Simulation summary

r2SCAN+rVV10 gives a parallel bilayer of BN with its upper layer shifted 1/6 of the cell's long diagonal from Ab Ab stacking (at -4% biaxial strain, sites lettered from the bottom, anions in capitals, Ab Bc is at 1/3) (remark: not checked against measurements) an energy relative to Ab Bc stacking of 13.32 meV per unit cell, an interlayer spacing between the facing atomic planes of 3.406 Å and an electrostatic potential step (vacuum above minus below) of 23.1 mV.